DFT results

## tetragonal Zr2Ta2Pt (I4/mmm, tetragonal)
PET-OMAD-S (machine-learned potential) results
formation energy from the elements: -0.42 eV/atom

## tetragonal MoTaV2Ge2 (P4mm, tetragonal)
DFT (r2SCAN) results
formation energy from the elements: -0.29 eV/atom